LAK on r²SCAN geometries gives bulk InP (F-43m) in which Te substitutes for 6.25% of the P (N_Te = 1.2×10²¹ cm⁻³) (periodic array of neutral dopants, at the undoped r2SCAN+rVV10 lattice, no spin-orbit coupling) (remark: not checked against measurements) a free-electron-to-donor ratio n/ND of 1.

r2SCAN predicts that a Ga atom (with a share of the trapped electrons; neighbours O at 1.87, 1.89 and 1.92 Å; nearest metal Zn at 2.46 Å; 3.07 Å from the defect) at interstitial H (charge -1; as a hydroxyl; nearest metals Zn at 2.7 Å, In at 2.7 Å, Ga at 3.0 Å, Ga at 3.1 Å and In at 3.2 Å) in low-density a-InGaZnO4 (ρ = 5.24 g/cm³) (remark: such values missed their lab check; a learned potential made the glass; metals trap two of the electrons, and in HSE06 such forms are almost never as stable as charge +1; includes a lasting rearrangement of the glass; the sign means little, as η is near 1) has a ⁷¹Ga quadrupolar coupling constant C_Q of 12.4 MHz and an EFG tensor asymmetry of 0.87.

HSE06 predicts that missing oxygen atom in amorphous In-Zn oxide with an In-to-Zn atomic ratio of 5:1 (174-atom sample no. 2, Fermi level at the conduction band minimum, against ½O2) (remark: a learned potential made the glass; not checked against measurements) has a min. E_f over sites (charge state +2) of 1.20 eV and a min. E_f over sites (charge state 0) of 2.02 eV.

scalar-relativistic r²SCAN predicts that an isolated pair of neutral He and Ag atoms (lowest electronic state found, positive if the Ag end is positive) has a dipole moment function μ(R) at R = 0.3 Å of -0.34 D, a dipole moment function μ(R) at R = 0.35 Å of -0.31 D, a dipole moment function μ(R) at R = 0.4 Å of -0.30 D, a dipole moment function μ(R) at R = 0.45 Å of -0.31 D, a dipole moment function μ(R) at R = 0.5 Å of -0.34 D and a dipole moment function μ(R) at R = 0.6 Å of -0.52 D.

HSE06 on r²SCAN geometries predicts that an O atom (bonded to 2 In and 1 Ga; 3.48 Å from the defect) at an O vacancy (charge +2; the missing O was bonded to 2 In and 2 Zn; nearest metals Zn at 2.5 Å, Zn at 2.5 Å, In at 2.5 Å, In at 3.0 Å and Zn at 3.1 Å) in non-crystalline In–Ga–Zn oxide with [In]:[Ga]:[Zn] = 2:1:3 (remark: such values missed their lab check; a learned potential made the glass) has a ¹⁷O quadrupolar coupling constant C_Q of 5.59 MHz.

PBEsol predicts that the band of the bend of SiH bonded to three Ge (2 modes per cell) at the reacting site before the step Si-H* + SiMe3(NMe2) → Si-SiMe3* + HNMe2 on H-passivated Si0.5Ge0.5(100)-2×1 surface with one H atom per dimer atom (1.2 nm² cell) (remark: one random arrangement of the alloy) has an ω_harm (intensity-weighted mean) of 573 cm⁻¹.

r²SCAN with HSE06 band edges predicts that an Ag(Si) center in tetragonal GeSi3 (space group P-4m2) (an ordered alloy, on the 2g site with 2 Si + 2 Ge neighbours at a mean 2.38 Å, in the growth that favours it most, with chemical potentials relative to the elements of 0 eV for Ag and 0 eV for Si) (remark: not checked against measurements) has a defect formation energy of the 0 charge state for EF at the valence band edge of 2.65 eV, a defect formation energy of the -1 charge state for EF at the valence band edge of 3.30 eV and an E_form (EF at midgap) of 2.65 eV.

HSE06 predicts that a N(Si)-C(i) pair in diamond cubic elemental silicon (space group Fd-3m) (in its lowest form at each charge) has a ΔE^f (q = +1, EF = Ev, hydrostatic, ΔV/V0 = -1.5%) of -174 meV, a ΔE^f (q = +1, EF = Ev, hydrostatic, ΔV/V0 = +1.5%) of 168 meV, a formation energy shift for q = +1 at EF = EV under -2% in-plane biaxial strain on (001), energetically preferred orientation of -591 meV, a formation energy shift for q = +1 at EF = EV under +2% in-plane biaxial strain on (001), energetically preferred orientation of 248 meV, a change in defect formation energy at -1% strain under uniaxial stress along [110] for charge state +1, most favorable orientation, Fermi level at the VBM of -153 meV and a change in defect formation energy at +1% strain under uniaxial stress along [110] for charge state +1, most favorable orientation, Fermi level at the VBM of 47 meV.

PBEsol + transition-state theory with r²SCAN vibrations predicts that interstitial Al in CuAl (space group C2/m) (cell with β = 125°) (remark: the same calculation in r2SCAN missed its lab check on diffusion in compounds; its lowest form is Al on Cu's site plus Cu interstitial; the path runs obliquely to this direction) has a log10 of the defect diffusion coefficient along the a axis in cm²/s at 300 °C of -11.2.

rev-vdW-DF2 predicts that (benzene)(1,3-cyclohexadiene)ruthenium adsorbed on bare Ru(0001) (coverage 0.99 per nm², reacted: split into RuC12H13 (on Ru) and H (on Ru), 2 Ru-C and 1 C-H bonds opened) (remark: the same calculation in r2SCAN+rVV10 missed its lab check; other products may be lower) has an adsorption energy of the reacted state relative to the gas-phase molecule (negative if exothermic) of -2.70 eV.

PBEsol predicts that polar orthorhombic (Pca21) Hf0.5Zr0.5O2 with Ga on 6.25% of the cation sites and Ta on 6.25% of the cation sites (stress-free, one quasi-random Hf14Zr14Ga2Ta2O64 cell) (remark: not checked against measurements) has a Hill-averaged bulk modulus of 198 GPa and an isotropic aggregate shear modulus, (GV + GR)/2 of 100 GPa.

DD-RSH-CAM predicts that a W(i) center in cubic dysprosium sesquioxide (space group Ia-3) (remark: a lower state may be missing; spin-orbit coupling matters here, and is left out; less sure for a partly filled d or f shell; an unsure finite-size correction; the host's gap may be too wide; this method missed its lab check) has a (6+/5+) thermodynamic transition level above the valence band edge of 2.26 eV and a (6+/5+) thermodynamic transition level below the conduction band edge of 4.48 eV.

PBEsol gives cleavage on the (10-10) plane of hexagonal cobalt metal (space group P63/mmc) (cut between atomic planes 1.42 Å apart) a surface broken bond density Db of 61.5 per nm² and a P-wave modulus perpendicular to the plane of 417 GPa.

LAK + Boltzmann transport with a constant mean free path predicts that hexagonal HfNiGa (space group P-62m) (r2SCAN structure) (remark: not checked against measurements) has a transverse ordinary magnetoresistance Δρ/ρ0 (three-axis mean, B × mean free path = 100 T·nm) of 1.1 %, a transverse ordinary magnetoresistance Δρ/ρ0 (three-axis mean, B × mean free path = 1000 T·nm) of 47 %, a longitudinal Lorentz-force magnetoresistance Δρ/ρ0 (three-axis mean, B × mean free path = 100 T nm) of 0.51 % and a longitudinal Lorentz-force magnetoresistance Δρ/ρ0 (three-axis mean, B × mean free path = 1000 T nm) of 23 %.

r2SCAN gives a free-standing 1.17 nm thick (100) film of tetragonal niobium monophosphide (space group I41md) (7 atomic layers, 300 K, current along [001]) (remark: not checked against measurements; magnetic here, unlike the bulk, perhaps spuriously; functionals differ widely on its moments) a ballistic conductance per unit width of 2.07 G₀/nm, a conductance per unit cross-section in the ballistic limit of 0.137 ×10¹⁵ S/m², a ballistic conductance per area normalized to the bulk value of 5.41, a conductivity ratio σ/σ_bulk assuming equal, constant relaxation times of 3.00 and a relative contribution of the majority spin channel to the total ballistic conductance of 57 %.

r²SCAN-D4/SMD//B3LYP-D4 with no outer waters gives the reaction of [B(OH)3] with H4SiO4 in water to give [B(H3SiO4)(OH)2] and H2O (ligand, in any protonation state: silicate) (remark: not checked against measurements, and ωB97M-V/SMD's mean absolute error on binding constants is 8.1 log units) a decimal logarithm of the equilibrium constant K at 25 °C of -1.6.